optB88-vdW//rev-vdW-DF2 gives Ru(CH3C(CH2)CHC(CH2)CH2)(EtCp) adsorbed on Ru(10-15) (remark: the same calculation in rev-vdW-DF2 missed its lab check) a formation energy (against Ru(s), CH4(g) and H2(g)) of 9.28 eV.
r²SCAN gives La_i in a-SiN:H ([H] = 20 at.%) (charge +1, mean over cells' lowest sites) (remark: this method missed its lab check; the glass is a bond-switching model; the guest binds to a flaw of the glass in some cells) a distance from La to its nearest atom of 2.42 Å.
rev-vdW-DF2 predicts that an ordered monolayer of the thiol C10H5F17S (R-SH → RS* + H*, R = 1H,1H,2H,2H-perfluorodecyl, H* on a surface anion) on bare α-Al2O3(0001) (2.04 molecules per nm², 2 per cell) (remark: this kind of calculation missed its lab check; a surface atom has sunk, which raises the work function, and another form may be as low) has a monolayer thickness (from the uncoated surface's top atom to the molecules', not counting H) of 9.7 Å.
r2SCAN + SOC + Boltzmann transport with a constant mean free path gives Zr2PbC in P6_3/mmc (r2SCAN structure) (remark: the same calculation in r2SCAN missed its lab check; so anisotropic that a polycrystal's value can lie far from the mean) an ordinary weak-field Hall coefficient at 295 K (negative if electron-like) (field along a) of -4.98 ×10⁻¹⁰ m³/C, an ordinary weak-field Hall coefficient at 295 K (negative if electron-like) (field along c) of -2.14 ×10⁻¹⁰ m³/C and an ordinary weak-field Hall coefficient at 295 K (negative if electron-like) (averaged over directions) of -4.03 ×10⁻¹⁰ m³/C.
transition-state theory with Eckart tunneling on PBE0-D3(BJ)//ωB97X-D3(BJ) gives the gas-phase ligand exchange MoCp2Cl2 + AlH3 → MoHCp2Cl + AlH2Cl (remark: not checked against measurements; overstated, as the saddle lies below the reactants) a log10 of the rate constant in cm³ molecule⁻¹ s⁻¹ (100 °C, high-pressure limit) of -14.3, a log10 of the rate constant in cm³ molecule⁻¹ s⁻¹ (200 °C, high-pressure limit) of -14.3, a log10 of the rate constant in cm³ molecule⁻¹ s⁻¹ (300 °C, high-pressure limit) of -14.3 and a log10 of the rate constant in cm³ molecule⁻¹ s⁻¹ (400 °C, high-pressure limit) of -14.3.
r2SCAN+rVV10 gives HBr-covered MgO(100) (8.5 HBr/nm², initially bare) (1.41 nm² cell) (remark: a rebuilt layer, which a real surface needn't reach; from a provisional projection) a mean Br-Mg ICOHP (added Br bonded to 2 Mg, with at least one of those over 0.6 Å above it) of -1.31 eV and a mean Br-Mg bond order ICOBI (added Br bonded to 2 Mg, with at least one of those over 0.6 Å above it) of 0.19.
GGA-PBEsol gives the (31-43) twin boundary in hcp Ti (remark: not checked against measurements; may depend on the cell's size; the boundary is a wide layer) a work of separation of 3.81 J/m².
RPBE//rev-vdW-DF2 predicts that the reaction CNH2* → NH2* + C* on Si-terminated TiSi(210) (axes b < c < a) (remark: not checked against measurements; the surface itself rearranges) has a reaction energy (each species adsorbed separately) of 0.31 eV.
r2SCAN + SOC + Boltzmann transport with a constant mean free path gives Zr5Al4 in P6_3/mcm (r2SCAN structure) (remark: the same calculation in r2SCAN missed its lab check; so anisotropic that a polycrystal's value can lie far from the mean) an ordinary weak-field Hall coefficient at 295 K (negative if electron-like) (field along a) of -0.925 ×10⁻¹⁰ m³/C, an ordinary weak-field Hall coefficient at 295 K (negative if electron-like) (field along c) of 12.4 ×10⁻¹⁰ m³/C and an ordinary weak-field Hall coefficient at 295 K (negative if electron-like) (averaged over directions) of 3.53 ×10⁻¹⁰ m³/C.
PBEsol on r2SCAN geometries predicts that vacancy-mediated migration of Cu in IrO2 in P4_2/mnm (on Ir's site, paired with a vacancy of Ir, rich limits set by the pure elements or spontaneous vacancies, ignoring other compounds) (remark: the same calculation in r2SCAN missed its lab check; a structure wasn't relaxed in its final electronic state; diffusion in real samples may be far faster) has an activation energy of diffusion with equilibrium vacancies (Ir-rich) of 7.46 eV and an activation energy of diffusion with equilibrium vacancies (O-rich) of 4.81 eV.
ωB97M-V//ωB97X-D3(BJ) predicts that gaseous MoOI2 (remark: the singlet is spin-contaminated, so the true gap may be twice this) has an energy of the singlet relative to the triplet of 28.8 kJ/mol.
optB88-vdW//rev-vdW-DF2 predicts that the reaction TiCpN* → TiN* + (Cp)* on N/Ti-terminated TiN(100) (remark: this method puts whole depositions too far uphill) has a reaction energy (each species adsorbed separately) of 1.43 eV.
PBEsol + defect scattering theory gives a Cu_W center in WSi2 in I4/mmm (remark: not checked against measurements; only the initial slope, as a whole at.% may add far less) a residual resistivity in the dilute limit (averaged over directions) of 84.8 μΩ cm per at.%.
HSE06+D3(BJ)//r2SCAN+rVV10 gives a single Cu adatom on Si(100)-(2×1), with one H on each dimer atom (unreacted with the surface) (remark: the same calculation in r2SCAN+rVV10 missed its lab check; an atom lies within the surface) a binding energy against the free atom (positive if bound) of 1.74 eV.
ωB97M-V/C-PCM//B3LYP-D4 gives the aqueous reaction with reactants H2O2 and Ge(OH)3(NH2) and products NH3 and Ge(OH)3(OOH) (undissociated molecules at 1 mol/L in pure water, no explicit solvent) (remark: checked against only a few measurements) a Gibbs energy of reaction at 25 °C of -6.0 kJ/mol.
CCSD(T)//PBE0-D3(BJ) predicts that the gas-phase reaction BMe2(NEtMe) → BMe(NEtMe) + Me (remark: not checked against measurements) has a bond dissociation enthalpy at 298 K of 422.7 kJ/mol.
GGA-PBEsol predicts that polar o-HfO2 with 3.12% of the cations replaced by Be and 1.56% of the O sites left vacant as compensation (stress-free, one quasi-random Hf31BeO63 cell) (remark: not checked against measurements) has a mean optical permittivity of 5.05.
r²SCAN predicts that the fcc Cu(110) / fcc Rh(110) interface (listed from the bottom up, matched at 9:8 surface cells, strained by up to 0.1%, each crystal's close-packed rows turned from the last one's by 19°) (remark: an idealized interface) has an interlayer spacing (between the lower Cu and the upper Rh) of 1.35 Å and a shortest Cu-Rh distance (between the lower Cu and the upper Rh) of 2.35 Å.
RPBE on rescaled r2SCAN geometries gives H trapped at a vacancy of Al in Ni3Al in Pm-3m (H next to 5 Ni, one Ni atom moved from its own site to a site of Al, including the vacancy's formation, H taken from H2 gas, removed Al referred to the pure element) (remark: not checked against measurements; run without spin, though r2SCAN would give the crystal moments; run without spin, though it lies lower with spin) a solution energy (without zero-point energy) of 3.00 eV and a solution energy (with zero-point energy from r2SCAN) of 3.02 eV.
ωB97M-V//ωB97X-D3(BJ) gives gaseous WH6 (name: tungsten hexahydride) a W 5d share of the orbital emptied by vertical ionization of 66 %, a H 1s share of the orbital emptied by vertical ionization of 33 % and a root-mean-square radius of the orbital emptied by vertical ionization of 1.4 Å.
optB86b-vdW predicts that a stack of α-In2Se3-type Ga2Se3 (fourfold side up), α-In2Se3-type Ga2Se3 (fourfold side down) and α-In2Se3-type Ga2Se3 (fourfold side up) (bottom to top) in AcBbA BcCaB CbAaC stacking (sites lettered from the bottom, anions in capitals) (remark: not checked against measurements) has a spacing between the facing atomic planes of layers 1 and 2 (from the bottom) of 3.210 Å and a spacing between the facing atomic planes of layers 2 and 3 (from the bottom) of 3.093 Å.
harmonic transition-state theory on r2SCAN+rVV10//rev-vdW-DF2 predicts that the reaction SiHCH3(a) → SiCH3(a) + H(a) on IrSi(011), Si termination, b < a < c axis convention (remark: the same calculation in rev-vdW-DF2 missed its lab check on barriers; the saddle has no imaginary mode on a rigid slab) has a log10 of the forward rate constant in s⁻¹ (200 °C) of 7.3, a log10 of the forward rate constant in s⁻¹ (300 °C) of 8.2, a log10 of the forward rate constant in s⁻¹ (400 °C) of 8.9 and a log10 of the backward rate constant in s⁻¹ (300 °C, per site at unit coverages) of 7.1.
r2SCAN+rVV10 predicts that a substrate-free ZrO2 film with a thickness of 8 cation layers, cut parallel to the (110) plane of the polar Pca21 crystal (polar axis c, at -1.5% biaxial strain, bare) (remark: not checked against measurements) has a mean cation Bader charge in cation layer 1 (counted from the surface, mean of both faces) of 2.59 e, a mean cation Bader charge in cation layer 2 (counted from the surface, mean of both faces) of 2.66 e, a mean cation Bader charge in cation layer 3 (counted from the surface, mean of both faces) of 2.68 e and a mean cation Bader charge in cation layer 4 (counted from the surface, mean of both faces) of 2.68 e.
r²SCAN predicts that polar o-ZrO2 with 3.12% of the cations replaced by Co and 1.56% of the O sites left vacant as compensation (stress-free, one quasi-random Zr31CoO63 cell, single domain, axis 1 the long one and 3 along the polarization as counted from fluorite) (remark: not checked against measurements) has an elastic constant C11 of 332 GPa, an elastic constant C22 of 370 GPa, an elastic constant C33 of 374 GPa, an elastic constant C23 of 122 GPa, an elastic constant C13 of 98 GPa and an elastic constant C12 of 126 GPa.
HSE gives a C_i center in zincblende SiGe (an ordered alloy, net spin 1 μB at charge +1 and 0 μB at charge 0) (remark: such barriers missed their lab check, and real ones can be far lower) a classical capture barrier from the configuration-coordinate curves (electron capture at charge +1) of 1.16 eV, a Marcus capture barrier (electron capture at charge +1) of 1.21 eV, a classical capture barrier from the configuration-coordinate curves (hole capture at charge 0) of 0.07 eV and a Marcus capture barrier (hole capture at charge 0) of 0.06 eV.
r2SCAN+rVV10//rev-vdW-DF2 gives decomposition of adsorbed SiF2N(CH3)2 to adsorbed N(CH3)2 and adsorbed SiF2 on Co/Si-terminated CoSi(100) (remark: the same calculation in rev-vdW-DF2 missed its lab check; the slab's lower magnetic state isn't used) an activation barrier from the adsorbed reactant of 0.95 eV.
BEEF-vdW on rescaled rev-vdW-DF2 geometries predicts that Mg-doped Mo(110) (one substitutional dopant, site 2.1 Å below the surface) (remark: the same calculation in rev-vdW-DF2 missed its lab check on pure metals) has a substitution energy (Mg taken from solid Mg, Mo returned to solid Mo) of 0.88 eV and a segregation energy (from the like site 4.4 Å deep, negative if this site is favored) of 0.14 eV.
HSE06 + transition-state theory with a kT/h prefactor predicts that a Si dangling bond (backed by three Si) near the interface of HfSiO4 on Si(001) (0.5 Å into the Si from interface 2, the lower (001) face of Si against HfSiO4, total charge 0, reaction: Si-H → bare Si + H in a nearby bond) (remark: one path at one site in one model; this method missed its lab check) has a log10 of the zero-point-corrected forward rate per second (at 125 °C) of -18.1, a log10 of the zero-point-corrected forward rate per second (at 400 °C) of -5.2, a log10 of the zero-point-corrected reverse rate per second (at 125 °C) of 6.1 and a log10 of the zero-point-corrected reverse rate per second (at 400 °C) of 9.1.
r2SCAN-D4/SMD//B3LYP-D4 gives the aqueous cleavage of the Si-O bond of Si(CH3)3-OSi(OH)3 (a cluster model of a silylated oxide or low-k film) by water (helped by acetic acid) (3 further explicit waters, etchant at 1 mol/L, direct path with no adduct) (remark: this method missed its lab check) a Gibbs energy of the reactant complex relative to the separated reactants (25 °C) of 4.4 kJ/mol, a Gibbs energy of the transition state relative to the separated reactants (Si-O forms, Si-O breaks and H transfer, 25 °C) of 86.4 kJ/mol and a Gibbs energy of the product complex relative to the separated reactants (25 °C) of 18.7 kJ/mol.
optB88-vdW//rev-vdW-DF2 gives CO2* on Si-terminated PtSi(011) (setting with b < a < c) (remark: the same calculation in rev-vdW-DF2 missed its lab check on binding energies) a harmonic free energy of adsorption at 10 Pa (200 °C) of 0.62 eV, a harmonic free energy of adsorption at 10 Pa (300 °C) of 0.86 eV and a harmonic free energy of adsorption at 10 Pa (400 °C) of 1.09 eV.
HSE predicts that a Mn_Ge center in Ge (net spin 4 μB at charge -1 and 5 μB at charge -2) (remark: such values missed their lab check) has a relaxation energy (charge -1, from the geometry of charge -2) of 0.05 eV, a Huang Rhys factor (charge -1, from the geometry of charge -2) of 4.9, an effective phonon energy (charge -1, along the -1/-2 configuration coordinate) of 10 meV, a relaxation energy (charge -2, from the geometry of charge -1) of 0.06 eV, a Huang Rhys factor (charge -2, from the geometry of charge -1) of 5.9 and an effective phonon energy (charge -2, along the -1/-2 configuration coordinate) of 11 meV.
PBE0-D3(BJ)//ωB97X-D3(BJ) gives H⁺ fragment ion production via e⁻ + WH2F3 → WHF3 + H⁺ + 2e⁻ in the gas phase (remark: not checked against measurements) a thermochemical threshold energy at 0 K of 15.74 eV.